scalar-relativistic ωB97M-V run on Ti–Lu pair (neutral atoms, isolated), lowest electronic state found, unrestricted calculation (remark: unlike r2SCAN's) finished: net number of unpaired spins at a separation of 1.8 Å = 1, net number of unpaired spins at a separation of 2 Å = 1
scalar-relativistic MP2 run on an isolated pair of neutral Pb and Bi atoms, lowest electronic state found, spin-unrestricted (remark: unlike r2SCAN's) finished: net number of unpaired spins at a separation of 0.9 Å = 3
scalar-relativistic Hartree-Fock run on Ge–Ag pair (neutral atoms, isolated), lowest electronic state found, unrestricted calculation (remark: unlike r2SCAN's) finished: net number of unpaired spins at a separation of 1.6 Å = 3, net number of unpaired spins at a separation of 1.8 Å = 3, net number of unpaired spins at a separation of 2 Å = 3, net number of unpaired spins at a separation of 2.2 Å = 3
scalar-relativistic r²SCAN run on Be–Ar pair (neutral atoms, isolated), lowest electronic state found, unrestricted calculation finished: net number of unpaired spins at a separation of 0.3 Å = 2, net number of unpaired spins at a separation of 0.35 Å = 2, net number of unpaired spins at a separation of 0.4 Å = 2, net number of unpaired spins at a separation of 0.45 Å = 2, net number of unpaired spins at a separation of 0.5 Å = 2, net number of unpaired spins at a separation of 0.6 Å = 2
scalar-relativistic Hartree-Fock run on Ag–La pair (neutral atoms, isolated), lowest electronic state found, unrestricted calculation (remark: unlike r2SCAN's) finished: net number of unpaired spins at a separation of 0.6 Å = 4, net number of unpaired spins at a separation of 0.7 Å = 4
scalar-relativistic r²SCAN run on Mg–V pair (neutral atoms, isolated), lowest electronic state found, unrestricted calculation (remark: spin-contaminated, so the true ground state's may differ) finished: net number of unpaired spins at a separation of 1.5 Å = 5, net number of unpaired spins at a separation of 1.6 Å = 5, net number of unpaired spins at a separation of 1.8 Å = 5, net number of unpaired spins at a separation of 2 Å = 5
scalar-relativistic r²SCAN run on He–Be pair (neutral atoms, isolated), lowest electronic state found, unrestricted calculation finished: net number of unpaired spins at a separation of 2 Å = 0.00, net number of unpaired spins at a separation of 2.2 Å = 0.00, net number of unpaired spins at a separation of 2.4 Å = 0.00, net number of unpaired spins at a separation of 2.6 Å = 0.00, net number of unpaired spins at a separation of 2.8 Å = 0.00, net number of unpaired spins at a separation of 3 Å = 0.00
scalar-relativistic r²SCAN run on Ne–Cr pair (neutral atoms, isolated), lowest electronic state found, unrestricted calculation finished: net number of unpaired spins at a separation of 0.9 Å = 0.00, net number of unpaired spins at a separation of 1 Å = 4, net number of unpaired spins at a separation of 1.1 Å = 4, net number of unpaired spins at a separation of 1.2 Å = 4, net number of unpaired spins at a separation of 1.3 Å = 4, net number of unpaired spins at a separation of 1.4 Å = 4
scalar-relativistic Hartree-Fock run on O–P pair (neutral atoms, isolated), lowest electronic state found, unrestricted calculation (remark: unlike r2SCAN's) finished: net number of unpaired spins at a separation of 0.15 Å = 3
scalar-relativistic Hartree-Fock run on an isolated pair of neutral Cd and Sb atoms, lowest electronic state found, spin-unrestricted (remark: unlike r2SCAN's) finished: net number of unpaired spins at a separation of 0.5 Å = 3, net number of unpaired spins at a separation of 0.6 Å = 3, net number of unpaired spins at a separation of 2.2 Å = 3, net number of unpaired spins at a separation of 2.4 Å = 3
scalar-relativistic Hartree-Fock run on K–Fe pair (neutral atoms, isolated), lowest electronic state found, unrestricted calculation (remark: unlike r2SCAN's) finished: net number of unpaired spins at a separation of 1.3 Å = 3, net number of unpaired spins at a separation of 1.4 Å = 3, net number of unpaired spins at a separation of 1.5 Å = 3, net number of unpaired spins at a separation of 1.6 Å = 3, net number of unpaired spins at a separation of 2 Å = 5, net number of unpaired spins at a separation of 2.2 Å = 5
scalar-relativistic ωB97M-V run on Be–Cr pair (neutral atoms, isolated), lowest electronic state found, unrestricted calculation (remark: unlike r2SCAN's) finished: net number of unpaired spins at a separation of 0.125 Å = 2, net number of unpaired spins at a separation of 0.15 Å = 2, net number of unpaired spins at a separation of 0.2 Å = 2, net number of unpaired spins at a separation of 0.25 Å = 2, net number of unpaired spins at a separation of 0.3 Å = 2, net number of unpaired spins at a separation of 0.4 Å = 2